| Compound | System | Method | Remark | Result |
|---|---|---|---|---|
| bare TiN(100) | reaction Mo(cht)(CO)3 → Mo(cht)(CO)2* + CO* (Mo(cht)(CO)3 = tricarbonyl(cycloheptatriene)molybdenum) at a full inhibitor layer of acetylacetone (enol) (bound by Hacac → C5H7O2* + ½ H2; 3.4 per nm²), 1.78 nm² cell | optB88-vdW//r²SCAN+rVV10 | not checked against measurements; from a constrained structure, not a true saddle; its electronic state is in doubt | activation barrier relative to the adsorbed state 4.42 eV |
| a-HfO2 slab with 6.7 surface OH per nm² | reaction Si2H6 → SiH2(SiH3)* + H*, 1.19 nm² periodic slab model | r²SCAN+rVV10 | this method missed its lab check on barriers; a lower path may exist; one patch of a glass that a learned potential made; other bonds change too; the saddle may be that of another motion | activation barrier relative to the adsorbed state 0.89 eV; ETS − E(separated reactants) 0.28 eV |